Calculations on intermetallic Ba3Ag5 in Cmcm, orthorhombic with GGA-PBEsol yield a length of lattice vector a of 4.846 Å, a lattice constant b of 11.60 Å, a c-axis length of 16.34 Å, a density of 6.880 g/cm^3, an average nearest-neighbor distance ⟨dNN⟩ of 3.021 Å and a closest atom–atom distance of 2.824 Å.
Calculations on a tin-for-platinum substitution (Sn_Pt) in hafnium platinum silicide HfPtSi in Pnma, orthorhombic (1 in 8) with r²SCAN yield a length of lattice vector a of 6.578 Å, a lattice constant b of 3.923 Å, a c-axis length of 7.602 Å, an average of the 12 shortest interatomic distances from the doping site of 2.904 Å and a relative change in mean atomic volume of 2.162 %.
Calculations on TiNbMo6 in P4/mmm with r²SCAN yield a length of lattice vector a of 4.477 Å and a c-axis length of 6.320 Å.
With r²SCAN, we obtain for RbCaCl3 (rubidium calcium chloride) in R3c, rhombohedral a length of lattice vector a of 7.603 Å and a c-axis length of 18.18 Å.
With r²SCAN, we obtain for Cd4AsSe2I in I-42m, tetragonal a length of lattice vector a of 6.283 Å and a c-axis length of 12.62 Å.
Calculations on MnNiCu2 in I4/mmm with r²SCAN yield a length of lattice vector a of 3.544 Å and a c-axis length of 7.518 Å.
Calculations on Pr substituting for La in LaAuS2 in C2/m (1 in 9) with r²SCAN yield a length of lattice vector a of 7.520 Å, a lattice constant b of 4.592 Å, a c-axis length of 7.128 Å, an average of the 6 shortest interatomic distances from the doping site of 2.891 Å and a relative change in mean atomic volume of -0.366 %.
With r²SCAN, we obtain for a tellurium-for-arsenic substitution (Te_As) in BaGe2As2 in P42mc, tetragonal (1 in 16) a length of lattice vector a of 7.898 Å, a c-axis length of 8.694 Å, an average of the 2 shortest interatomic distances from the doping site of 2.672 Å and a relative change in mean atomic volume of 0.826 %.
With r²SCAN, we obtain for a hafnium-for-zirconium substitution (Hf_Zr) in magnesium zirconium nitride MgZr3N in Pm-3m, cubic (1 in 24) a length of lattice vector a of 4.516 Å, an average of the 2 shortest interatomic distances from the doping site of 2.217 Å and a relative change in mean atomic volume of -0.174 %.
Calculations on Ir2CuZn5 in I4/mmm with r²SCAN yield a length of lattice vector a of 5.345 Å and a c-axis length of 7.445 Å.
Calculations on Re substituting for Si in akimotoite (MgSiO3) in R-3 (1 in 8) with r²SCAN yield a length of lattice vector a of 4.802 Å, a c-axis length of 13.60 Å, an average of the 6 shortest interatomic distances from the doping site of 1.998 Å and a relative change in mean atomic volume of 3.359 %.
With r²SCAN, we obtain for ZnTe in P6422 a length of lattice vector a of 4.299 Å and a c-axis length of 9.714 Å.
With r²SCAN, we obtain for Lu substituting for Ir in IrN2 in P21/c (1 in 12) a length of lattice vector a of 4.876 Å, a lattice constant b of 4.938 Å, a c-axis length of 4.902 Å, an average of the 6 shortest interatomic distances from the doping site of 2.230 Å and a relative change in mean atomic volume of 2.434 %.
Calculations on LaAlGeO5 in C2/c, monoclinic with HSE yield a length of lattice vector a of 6.683 Å, a lattice constant b of 8.896 Å and a c-axis length of 6.901 Å.
Calculations on a hafnium-for-scandium substitution (Hf_Sc) (12-fold site) in scandium zinc antimonide Sc6ZnSb2 in P-62m, hexagonal (5.56% Hf) with r²SCAN yield a length of lattice vector a of 7.739 Å, a c-axis length of 3.912 Å, an average of the 12 shortest interatomic distances from the doping site of 3.154 Å and a relative change in mean atomic volume of -0.510 %.
Calculations on a magnesium-for-silver substitution (Mg_Ag) in intermetallic AgCu2AuSn2 in C2/c, monoclinic (1 in 6) with GGA-PBEsol yield a length of lattice vector a of 5.825 Å, a lattice constant b of 12.58 Å, a c-axis length of 5.858 Å, an average of the 10 shortest interatomic distances from the doping site of 2.858 Å and a relative change in mean atomic volume of 0.752 %.
With GGA-PBEsol, we obtain for Ga4Al2NP5 in P3m1, trigonal a length of lattice vector a of 3.747 Å and a c-axis length of 18.51 Å.
Calculations on NaLa2C3O9F in P-6m2, hexagonal with HSE yield a length of lattice vector a of 5.096 Å and a c-axis length of 8.689 Å.
With r2SCAN+rVV10, we obtain for alpha-stannous oxide in P4/nmm, tetragonal a length of lattice vector a of 3.793 Å and a c-axis length of 4.762 Å. When it is measured, a = 3.802, c = 4.836 Å (tetragonal).
Calculations on SnS2 (tin(IV) sulfide) in R-3m, rhombohedral with r2SCAN+D3(BJ) yield a length of lattice vector a of 3.661 Å and a c-axis length of 53.57 Å. When SnS2 (R-3m) is measured, a = 3.64, c = 53 Å (rhombohedral R-3m).
With r²SCAN, we obtain for the barium iridium gallium nitride Ba2IrGaN in P4/mmm, tetragonal a length of lattice vector a of 5.870 Å and a c-axis length of 3.748 Å.
With r²SCAN, we obtain for ordered Ga0.625Al0.375Sb in Cm, monoclinic a length of lattice vector a of 7.536 Å, a lattice constant b of 4.351 Å and a c-axis length of 28.49 Å.
With r²SCAN, we obtain for a niobium-for-zirconium substitution (Nb_Zr) (site 2 of 2) in zirconium molybdenum nitride ZrMoN2 in R-3, rhombohedral (1 in 12) a length of lattice vector a of 5.140 Å, a c-axis length of 17.39 Å, an average of the 6 shortest interatomic distances from the doping site of 2.223 Å and a relative change in mean atomic volume of -0.577 %.
Calculations on Cs5F4Cl in C2/m, monoclinic with GGA-PBEsol yield a length of lattice vector a of 14.33 Å, a lattice constant b of 4.308 Å and a c-axis length of 10.80 Å.
With r²SCAN, we obtain for a zinc-for-cadmium substitution (Zn_Cd) (next to 4 Se) in ordered Cd0.8Hg0.2S0.6Se0.4 in Cm, monoclinic (1 in 12) a length of lattice vector a of 7.311 Å, a lattice constant b of 4.221 Å, a c-axis length of 17.38 Å, an average of the 4 shortest interatomic distances from the doping site of 2.462 Å and a relative change in mean atomic volume of -1.610 %.
With r²SCAN, we obtain for Nb3W2Mo in P4/mmm a length of lattice vector a of 3.223 Å, a c-axis length of 9.689 Å, a density of 12.25 g/cm^3, an average nearest-neighbor distance ⟨dNN⟩ of 2.791 Å and an average distance from Nb to its 8 nearest neighbors of 2.793 Å.
Calculations on intermetallic Ti3Cu2 in I4/mmm, tetragonal with r²SCAN yield a length of lattice vector a of 3.078 Å, a c-axis length of 15.55 Å, a density of 6.100 g/cm^3, an average nearest-neighbor distance ⟨dNN⟩ of 2.622 Å and a closest atom–atom distance of 2.528 Å.
With r²SCAN, we obtain for the copper aluminum telluride Cu3AlTe4 in I-42m, tetragonal a length of lattice vector a of 5.907 Å, a c-axis length of 11.99 Å, a density of 5.777 g/cm^3, an average nearest-neighbor distance ⟨dNN⟩ of 2.559 Å and an average distance from Cu to its 4 nearest neighbors of 2.551 Å.
With r²SCAN, we obtain for Zn substituting for Ga in AgCu2GaS4 in Pmn21 (1 in 4) a length of lattice vector a of 7.578 Å, a lattice constant b of 6.414 Å, a c-axis length of 6.326 Å, an average of the 4 shortest interatomic distances from the doping site of 2.315 Å and a relative change in mean atomic volume of -0.185 %.
With r²SCAN, we obtain for Al substituting for Si in Ag3SiTe4 in I-42m (1 in 5) a length of lattice vector a of 6.241 Å, a c-axis length of 12.57 Å, an average of the 4 shortest interatomic distances from the doping site of 2.626 Å and a relative change in mean atomic volume of 0.230 %.
With r²SCAN, we obtain for the nickel boride NiB4 in R-3m, rhombohedral a length of lattice vector a of 2.903 Å, a c-axis length of 14.95 Å, a density of 4.653 g/cm^3, an average nearest-neighbor distance ⟨dNN⟩ of 1.754 Å and a closest atom–atom distance of 1.676 Å.
With r2SCAN+rVV10, we obtain for WSnS2Te2 in Cm, monoclinic a length of lattice vector a of 13.16 Å, a lattice constant b of 3.416 Å, a c-axis length of 6.862 Å, a density of 6.859 g/cm^3, an average nearest-neighbor distance ⟨dNN⟩ of 2.550 Å and a conventional unit-cell parameter β of 102.6 °.